1. Si0.5Ge0.5 (100) (2×1) dimer-reconstructed surface, one H per dimer atom, with 13.1 extra O/nm², recoil ejection of SiO2(OH)2 from the surface, kick along the outward normal to the group SiO2(OH)2 as a whole with ligands that it shared with its neighbours, which has 1 O-Ge and 1 O-Si bonds to the surface and whose Si lies 1.80 Å below the highest atom, 1.22 nm² cell at 0 K: DFT-r2SCAN length of the O-Ge bond anchoring it to the surface prior to recoil 1.81 Å, length of the O-Si bond anchoring it to the surface prior to recoil 1.61 Å, mean r(Si-O) in the group before the kick 1.62 Å, mean r(O-H) in the group before the kick 0.96 Å, total QTAIM charge of the group prior to recoil -1.42 e